Calculated properties

Task: estimate the r²SCAN with HSE06 band edges result for Al vacancy in chalcopyrite GaAlAs2 in I-42d (in the growth that favours it most) (remark: further charges may be stable).
Answer: formation energy with Fermi level at valence band top (charge +1) 2.54 eV, formation energy with Fermi level at valence band top (charge 0) 3.18 eV, formation energy with Fermi level at valence band top (charge -1) 3.67 eV, formation energy with Fermi level at valence band top (charge -2) 4.43 eV and formation energy with Fermi level at valence band top (charge -3) 5.64 eV

Task: estimate the r²SCAN with HSE06 band edges result for a Sr_Ag center in AgZnPS4 in Pna2_1 (in the growth that favours it most).
Answer: formation energy with Fermi level at valence band top (charge +1) 0.39 eV, formation energy with Fermi level at valence band top (charge 0) 2.98 eV and formation energy with Fermi level at valence band top (charge -1) 5.28 eV

Q: What does r²SCAN with HSE06 band edges give for a Mg_Y center in RbYO2 in R-3m (in the growth that favours it most)?
A: The formation energy with Fermi level at valence band top (charge +1) is 1.41 eV, the formation energy with Fermi level at valence band top (charge 0) is 1.85 eV and the formation energy with Fermi level at valence band top (charge -1) is 3.11 eV.

Task: estimate the r²SCAN+rVV10 with HSE06 band edges result for a Ba_Rb center in RbAuBr4 in P2_1/c (in equilibrium with the phases into which the crystal would decompose) (remark: further charges may be stable).
Answer: formation energy with Fermi level at valence band top (charge +1) -1.09 eV

Task: estimate the r²SCAN with HSE06 band edges result for a Sn_In center in InF3 in R-3c (in the growth that favours it most) (remark: further charges may be stable).
Answer: formation energy with Fermi level at valence band top (charge +1) -4.90 eV and formation energy with Fermi level at valence band top (charge -1) 6.92 eV

Q: What does r²SCAN with HSE06 band edges give for Si on Ga's site in AgHg2GaS4 in I-42m (in the growth that favours it most)?
A: The formation energy with Fermi level at valence band top (charge +1) is -0.96 eV and the formation energy with Fermi level at valence band top (charge 0) is 0.22 eV.

Task: estimate the r²SCAN+rVV10 with HSE06 band edges result for a H_i center in Ba5Sb4 in Cmce (in the growth that favours it most).
Answer: formation energy with Fermi level at valence band top (charge +1) 0.79 eV, formation energy with Fermi level at valence band top (charge 0) 1.15 eV and formation energy with Fermi level at valence band top (charge -1) 1.75 eV

Q: What does r²SCAN with HSE06 band edges give for a Si_Al center in Al3BC3 in P6_3cm (site 2a at 0 0 0, in the growth that favours it most)?
A: The formation energy with Fermi level at valence band top (charge +1) is -0.65 eV.

Task: estimate the r²SCAN with HSE06 band edges result for Be on Zn's site in Zn3BeO4 in Pmn21 (site 4b at 0.25 0.33 0.5, in the growth that favours it most).
Answer: formation energy with Fermi level at valence band top (charge 0) 0.46 eV

Q: What does r²SCAN with HSE06 band edges give for a v_S center in Ag3BiS3 in P2_1/c (site 4e at 0.44 0.66 0.6, in the growth that favours it most) (remark: further charges may be stable)?
A: The formation energy with Fermi level at valence band top (charge +2) is -0.02 eV, the formation energy with Fermi level at valence band top (charge 0) is 1.27 eV, the formation energy with Fermi level at valence band top (charge -1) is 2.94 eV and the formation energy with Fermi level at valence band top (charge -2) is 4.32 eV.

Task: estimate the r²SCAN with HSE06 band edges result for a Ga_Li center in K2LiGaF6 in Fm-3m (in the growth that favours it most) (remark: further charges may be stable).
Answer: formation energy with Fermi level at valence band top (charge +2) -9.63 eV, formation energy with Fermi level at valence band top (charge +1) -3.30 eV and formation energy with Fermi level at valence band top (charge 0) 2.42 eV

Q: What does r²SCAN with HSE06 band edges give for a Mg_Al center in ScAlCO in P6_3mc (in the growth that favours it most) (remark: further charges may be stable)?
A: The formation energy with Fermi level at valence band top (charge 0) is 2.02 eV and the formation energy with Fermi level at valence band top (charge -1) is 2.31 eV.